{"formula": "Ca/Sn co-doped zinc-blende AlN (8.33% Ca and 8.33% Sn, as fractions of cation sites)", "case": "stress-free, Al₄₀Ca₄Sn₄N₄₈ SQS supercell, one configuration", "xc": "r2SCAN+rVV10", "average Bader charge of Al [e]": 2.49, "average Bader charge of Sn [e]": 1.98, "average Bader charge of Ca [e]": 1.42, "average Bader charge of N [e]": -2.35}
{"formula": "zinc blende AlN with Be on 4.17% of the cation sites and Sn on 4.17% of the cation sites", "case": "stress-free, one quasi-random Al44Be2Sn2N48 cell", "xc": "r2SCAN+rVV10", "average Bader charge of Al [e]": 2.49, "average Bader charge of Sn [e]": 1.99, "average Bader charge of Be [e]": 1.73, "average Bader charge of N [e]": -2.44}
{"formula": "zinc blende AlN with C on 2.08% of the anion sites and O on 2.08% of the anion sites", "case": "fully relaxed Al₄₈CN₄₆O supercell", "xc": "r2SCAN+rVV10", "average Bader charge of Al [e]": 2.49, "average Bader charge of N [e]": -2.49, "average Bader charge of C [e]": -3.07, "average Bader charge of O [e]": -1.80}
{"formula": "Mg/Si co-substituted Al₀.₇₅Sc₀.₂₅N in the layered hexagonal phase, kept flat, with cation-site fractions of 4.17% and 4.17%, respectively", "case": "stress-free, Al₃₂Sc₁₂Si₂Mg₂N₄₈ SQS supercell, one configuration", "xc": "r2SCAN+rVV10", "average Bader charge of Al [e]": 2.52, "average Bader charge of Si [e]": 3.13, "average Bader charge of Sc [e]": 1.88, "average Bader charge of Mg [e]": 1.70, "average Bader charge of N [e]": -2.35}
{"formula": "antipolar orthorhombic (Pbca) HfO2 with Al on 6.25% of the cation sites and Nb on 6.25% of the cation sites", "case": "clamped to the polar phase's (001) plane at 0% biaxial strain, in its own lowest orientation, one quasi-random Hf28Al2Nb2O64 cell", "xc": "r2SCAN+rVV10", "average Bader charge of Al [e]": 2.60, "average Bader charge of Hf [e]": 2.73, "average Bader charge of Nb [e]": 2.88, "average Bader charge of O [e]": -1.37}
{"formula": "wurtzite-structure AlN containing 16.7 at.% indium and 16.7 at.% lanthanum relative to total cations", "case": "stress-free, Al₃₂In₈La₈N₄₈ SQS supercell, one configuration", "xc": "r2SCAN+rVV10", "average Bader charge of Al [e]": 2.48, "average Bader charge of In [e]": 1.50, "average Bader charge of La [e]": 1.81, "average Bader charge of N [e]": -2.21}